DFT results

gaseous Fe(OAc)2, name: bis(acetato)iron / ωB97M-V//ωB97X-D3(BJ) / Fe 3d contribution to the orbital occupied by the extra electron in the rearranged anion 51 % / Fe 4s contribution to the orbital occupied by the extra electron in the rearranged anion 45 % / square root of the mean-square radius of the rearranged anion's excess-electron orbital 1.5 Å